crystal  system  method  remark  total adsorption energy of both molecules before reaction, negative if bound [eV]  reaction energy from the separated reactants to the separated products [eV]  reaction energy from the separated reactants to the adsorbed products, before desorption [eV]
α-quartz SiO2(10-10) with 7.6 vicinal silanols per nm²  etch step (*O)3SiF + HF(g) + H2O(g) → (*O)2SiF2 + *OH + H2O(g) (HF breaking the Si-O back bond, with H2O as the proton's relay), in-plane supercell area: 1.31 nm2  ωB97M-V//r2SCAN+rVV10 with a CCSD(T) cluster correction  not checked against measurements; the reference surface relaxed to a lower form  -1.22  0.15  -0.30